Task: estimate the r2SCAN result for Ca5InSi2 (I4/mcm) (remark: metallic, and in good metals electrons carry most of the heat).
Answer: K/G 1.46, speed of longitudinal sound waves 5.24 km/s, transverse sound velocity 3.14 km/s, average sound speed v_avg 3.47 km/s, Debye temperature 337 K and amorphous limit of the lattice thermal conductivity 0.68 W/(m K)

Task: estimate the r2SCAN result for K3NaTh2O6 (C2/c).
Answer: K/G 2.01, speed of longitudinal sound waves 4.39 km/s, transverse sound velocity 2.40 km/s, average sound speed v_avg 2.68 km/s, Debye temperature 306 K and amorphous limit of the lattice thermal conductivity 0.75 W/(m K)

Task: estimate the r2SCAN result for Sc4NTe3 (Cmmm) (remark: metallic, and in good metals electrons carry most of the heat).
Answer: K/G 1.75, speed of longitudinal sound waves 5.00 km/s, transverse sound velocity 2.85 km/s, average sound speed v_avg 3.17 km/s, Debye temperature 338 K and amorphous limit of the lattice thermal conductivity 0.76 W/(m K)

Task: estimate the r2SCAN result for CaRh6Ge3Si (P-6m2) (remark: metallic, and in good metals electrons carry most of the heat).
Answer: K/G 2.24, speed of longitudinal sound waves 5.80 km/s, transverse sound velocity 3.07 km/s, average sound speed v_avg 3.43 km/s, Debye temperature 413 K and amorphous limit of the lattice thermal conductivity 1.1 W/(m K)

Q: What does r²SCAN+rVV10 give for C7H4N2O2Se (P21)?
A: The K/G is 2.22, the speed of longitudinal sound waves is 3.42 km/s, the transverse sound velocity is 1.81 km/s, the average sound speed v_avg is 2.03 km/s, the Debye temperature is 267 K and the amorphous limit of the lattice thermal conductivity is 0.77 W/(m K).

Task: estimate the r2SCAN result for AuIrF6 (P-1).
Answer: K/G 2.74, speed of longitudinal sound waves 2.44 km/s, transverse sound velocity 1.21 km/s, average sound speed v_avg 1.36 km/s, Debye temperature 167 K and amorphous limit of the lattice thermal conductivity 0.46 W/(m K)

Task: estimate the r2SCAN result for filled beta-Mn-type Mo3Ni2N (remark: metallic, and in good metals electrons carry most of the heat).
Answer: K/G 1.94, speed of longitudinal sound waves 7.18 km/s, transverse sound velocity 3.97 km/s, average sound speed v_avg 4.43 km/s, Debye temperature 575 K and amorphous limit of the lattice thermal conductivity 1.6 W/(m K)

Task: estimate the r2SCAN result for PdGeF6 (P-31c).
Answer: K/G 1.73, speed of longitudinal sound waves 4.30 km/s, transverse sound velocity 2.45 km/s, average sound speed v_avg 2.73 km/s, Debye temperature 353 K and amorphous limit of the lattice thermal conductivity 0.97 W/(m K)

Q: What does r2SCAN give for HfZr2N4 (Cmcm)?
A: The K/G is 2.01, the speed of longitudinal sound waves is 6.98 km/s, the transverse sound velocity is 3.82 km/s, the average sound speed v_avg is 4.26 km/s, the Debye temperature is 552 K and the amorphous limit of the lattice thermal conductivity is 1.5 W/(m K).

Q: What does r2SCAN give for lithium triniobate (Cm)?
A: The K/G is 2.53, the speed of longitudinal sound waves is 6.65 km/s, the transverse sound velocity is 3.38 km/s, the average sound speed v_avg is 3.79 km/s, the Debye temperature is 476 K and the amorphous limit of the lattice thermal conductivity is 1.3 W/(m K).

Task: estimate the r2SCAN result for Mg2Ni3Zn (R-3m) (remark: metallic, and in good metals electrons carry most of the heat).
Answer: K/G 2.32, speed of longitudinal sound waves 5.68 km/s, transverse sound velocity 2.97 km/s, average sound speed v_avg 3.32 km/s, Debye temperature 416 K and amorphous limit of the lattice thermal conductivity 1.1 W/(m K)

Q: What does r²SCAN+U give for MnHfO3 (R-3)?
A: The K/G is 2.76, the speed of longitudinal sound waves is 5.58 km/s, the transverse sound velocity is 2.76 km/s, the average sound speed v_avg is 3.09 km/s, the Debye temperature is 400 K and the amorphous limit of the lattice thermal conductivity is 1.2 W/(m K).

Q: What does r²SCAN+rVV10 give for SrGaBi2 (P4/mmm) (remark: metallic, and in good metals electrons carry most of the heat)?
A: The K/G is 2.15, the speed of longitudinal sound waves is 2.92 km/s, the transverse sound velocity is 1.56 km/s, the average sound speed v_avg is 1.74 km/s, the Debye temperature is 169 K and the amorphous limit of the lattice thermal conductivity is 0.36 W/(m K).

Q: What does r2SCAN give for MgPtGe (F-43m) (remark: metallic, and in good metals electrons carry most of the heat)?
A: The K/G is 3.58, the speed of longitudinal sound waves is 4.14 km/s, the transverse sound velocity is 1.87 km/s, the average sound speed v_avg is 2.11 km/s, the Debye temperature is 238 K and the amorphous limit of the lattice thermal conductivity is 0.63 W/(m K).

Q: What does r²SCAN+rVV10 give for CsGdS2 (R-3m)?
A: The K/G is 1.68, the speed of longitudinal sound waves is 4.06 km/s, the transverse sound velocity is 2.34 km/s, the average sound speed v_avg is 2.60 km/s, the Debye temperature is 251 K and the amorphous limit of the lattice thermal conductivity is 0.51 W/(m K).

Q: What does r2SCAN give for cadmium pyrovanadate (C2/m)?
A: The K/G is 3.18, the speed of longitudinal sound waves is 5.36 km/s, the transverse sound velocity is 2.52 km/s, the average sound speed v_avg is 2.84 km/s, the Debye temperature is 350 K and the amorphous limit of the lattice thermal conductivity is 0.99 W/(m K).